{"formula": "β-Si3N4", "case": "+2.25% biaxial strain in the (0001) plane", "xc": "DFT (PBEsol)", "remark": "doubtful", "directional harmonic mean hole mass ⟨1/mh*⟩⁻¹ [m₀]": 8.890}
{"formula": "SnSiGe2O8", "sg": "C2/m, #12", "case": "C2/m order with 33% unlike pairs", "xc": "r2SCAN meta-GGA", "directional harmonic mean hole mass ⟨1/mh*⟩⁻¹ [m₀]": 1.390, "total energy with respect to the P-1-ordered phase [meV/atom]": 28.23}
{"formula": "defect chalcopyrite CdAl2Te4", "sg": "I-4", "case": "+3% biaxial strain in the (001) plane, other dimensions held", "xc": "r2SCAN+rVV10", "directional harmonic mean hole mass ⟨1/mh*⟩⁻¹ [m₀]": 0.367}
{"formula": "rock-salt BaSe", "sg": "Fm-3m, #225", "case": "at 1.5 GPa", "xc": "r2SCAN meta-GGA", "directional harmonic mean hole mass ⟨1/mh*⟩⁻¹ [m₀]": 0.492}
{"formula": "In2O3", "sg": "Pbcn, #60", "case": "+1.5% biaxial strain in the (001) plane, other dimensions held", "xc": "DFT-LDA", "remark": "doubtful", "directional harmonic mean hole mass ⟨1/mh*⟩⁻¹ [m₀]": 2.425}
{"formula": "Y2TaNbO8", "sg": "P2, #3", "xc": "DFT (PBE)", "directional harmonic mean hole mass ⟨1/mh*⟩⁻¹ [m₀]": 1.832}
{"formula": "ordered HgBr0.5I0.5", "sg": "I4mm, #107", "case": "+3% biaxial strain in the (110) plane", "xc": "DFT (PBEsol)", "directional harmonic mean hole mass ⟨1/mh*⟩⁻¹ [m₀]": 0.656, "strain energy [meV/atom]": 10.86, "mean in-plane stress σ∥ (positive = tensile) [GPa]": 1.635}
{"formula": "ordered GeS0.5Te0.5", "sg": "Cm, #8", "case": "+2.4% uniaxial strain along [100]", "xc": "DFT (PBEsol)", "remark": "doubtful", "directional harmonic mean hole mass ⟨1/mh*⟩⁻¹ [m₀]": 0.099}
{"formula": "Ba2ZrPbO6", "sg": "Fm-3m, #225", "case": "+1.5% biaxial strain in the (111) plane", "xc": "r2SCAN meta-GGA", "remark": "doubtful", "directional harmonic mean hole mass ⟨1/mh*⟩⁻¹ [m₀]": 1.340}
{"formula": "CsSrBr3", "sg": "P1, #1", "xc": "DFT-LDA", "remark": "doubtful", "directional harmonic mean hole mass ⟨1/mh*⟩⁻¹ [m₀]": 1.701}
{"formula": "MoO3", "case": "freestanding sheet, +1.5% biaxial strain in its plane", "xc": "DFT (PBEsol)", "directional harmonic mean hole mass ⟨1/mh*⟩⁻¹ [m₀]": 1.217, "strain energy [meV/atom]": 3.173}
{"formula": "Ge3SiO8", "sg": "C2/m", "xc": "r2SCAN meta-GGA", "directional harmonic mean hole mass ⟨1/mh*⟩⁻¹ [m₀]": 1.291}
{"formula": "Li2TaNbO6", "sg": "R3", "case": "+2.25% biaxial strain in the (10-10) plane, other dimensions held", "xc": "DFT (PBEsol)", "remark": "doubtful", "directional harmonic mean hole mass ⟨1/mh*⟩⁻¹ [m₀]": 1.880}
{"formula": "ordered Mg0.5Zn0.5O", "sg": "R-3m, #166", "case": "+2% biaxial strain in the (0001) plane, other dimensions held", "xc": "DFT (PBE)", "remark": "doubtful", "directional harmonic mean hole mass ⟨1/mh*⟩⁻¹ [m₀]": 1.152}
{"formula": "PbZrO3", "sg": "P4mm", "xc": "MS2", "directional harmonic mean hole mass ⟨1/mh*⟩⁻¹ [m₀]": 0.558}
{"formula": "Mo4SSe7", "sg": "Pm", "case": "-1.5% biaxial strain in the (001) plane", "xc": "rev-vdW-DF2", "directional harmonic mean hole mass ⟨1/mh*⟩⁻¹ [m₀]": 1.124, "strain energy [meV/atom]": 6.658, "mean in-plane stress σ∥ (positive = tensile) [GPa]": -3.469}
{"formula": "anatase TiO2", "sg": "I41/amd", "case": "+1.6% biaxial strain in the (100) plane, other dimensions held", "xc": "DFT (PBE)", "directional harmonic mean hole mass ⟨1/mh*⟩⁻¹ [m₀]": 1.523, "strain energy [meV/atom]": 6.473, "mean in-plane stress σ∥ (positive = tensile) [GPa]": 5.750, "observed": "unstrained TiO2 (anatase, I41/amd): hole mass = 0.8 m_e"}
{"formula": "ordered Cs0.5K0.5F", "sg": "R-3m, #166", "xc": "DFT-LDA", "remark": "doubtful", "directional harmonic mean hole mass ⟨1/mh*⟩⁻¹ [m₀]": 2.721}
{"formula": "Mn2SeSO8", "sg": "Amm2", "case": "+2% biaxial strain in the (001) plane, other dimensions held", "xc": "r2SCAN meta-GGA", "directional harmonic mean hole mass ⟨1/mh*⟩⁻¹ [m₀]": 1.234, "maximum spin magnetic moment on a single atom [μ_B]": 4.586, "mean in-plane stress σ∥ (positive = tensile) [GPa]": 3.166}
{"formula": "ordered WS1.5Se0.5", "case": "freestanding sheet, +1.5% uniaxial strain along a shortest lattice vector", "xc": "DFT-LDA", "directional harmonic mean hole mass ⟨1/mh*⟩⁻¹ [m₀]": 0.420, "strain energy [meV/atom]": 2.673, "uniaxial stress (tension positive) [N/m]": 2.086}
{"formula": "GaNbO4", "sg": "P21/c, #14", "xc": "DFT (PBEsol)", "directional harmonic mean hole mass ⟨1/mh*⟩⁻¹ [m₀]": 1.511}
{"formula": "Pb2HfTiO6", "sg": "Fm-3m, #225", "case": "-1% biaxial strain in the (001) plane", "xc": "mBJ", "directional harmonic mean hole mass ⟨1/mh*⟩⁻¹ [m₀]": 0.539}
{"formula": "Bi2ScIn3N6", "sg": "C2, #5", "xc": "DFT-LDA", "remark": "doubtful", "directional harmonic mean hole mass ⟨1/mh*⟩⁻¹ [m₀]": 0.317}
{"formula": "InAlO3", "sg": "R32", "case": "+2.25% uniaxial strain along [0001]", "xc": "DFT (PBEsol)", "remark": "doubtful", "directional harmonic mean hole mass ⟨1/mh*⟩⁻¹ [m₀]": 1.679}
{"formula": "ordered Al0.75Ga0.25N", "sg": "P3m1, #156", "case": "+4.5% shear strain between [1-100] and [0001]", "xc": "DFT (PBE)", "directional harmonic mean hole mass ⟨1/mh*⟩⁻¹ [m₀]": 0.758, "strain energy [meV/atom]": 7.156, "shear component of the stress tensor [GPa]": 4.663}
{"formula": "Ga6Al2NP7", "sg": "Pm", "xc": "DFT (PBE)", "directional harmonic mean hole mass ⟨1/mh*⟩⁻¹ [m₀]": 0.231}
{"formula": "SiTeO4", "sg": "Cmmm, #65", "xc": "DFT (PBE)", "directional harmonic mean hole mass ⟨1/mh*⟩⁻¹ [m₀]": 0.500, "Hill-averaged shear modulus GH [GPa]": 86.18, "VRH Young's modulus [GPa]": 224.6, "νH": 0.303, "longitudinal sound speed in the polycrystalline material [km s⁻¹]": 7.511, "transverse sound velocity vt of the polycrystalline aggregate [km s⁻¹]": 3.992}
{"formula": "Lu2ScAlO6", "sg": "I4/m", "case": "at 4 GPa", "xc": "DFT (PBE)", "remark": "doubtful", "directional harmonic mean hole mass ⟨1/mh*⟩⁻¹ [m₀]": 1.080}
{"formula": "Cd3Be3S5Se", "sg": "P3m1", "xc": "DFT (PBEsol)", "directional harmonic mean hole mass ⟨1/mh*⟩⁻¹ [m₀]": 0.554}
{"formula": "MoSeTe", "sg": "Pm, #6", "xc": "DFT (PBEsol)", "directional harmonic mean hole mass ⟨1/mh*⟩⁻¹ [m₀]": 1.744}
{"formula": "Rb2HfF6", "sg": "P-3m1, #164", "xc": "SCAN", "remark": "doubtful", "directional harmonic mean hole mass ⟨1/mh*⟩⁻¹ [m₀]": 8.288}
{"formula": "Rh2O3", "sg": "R-3c, #167", "case": "+0.75% biaxial strain in the (10-10) plane", "xc": "DFT (PBE)", "directional harmonic mean hole mass ⟨1/mh*⟩⁻¹ [m₀]": 2.321, "strain energy [meV/atom]": 1.080, "mean in-plane stress σ∥ (positive = tensile) [GPa]": 2.264}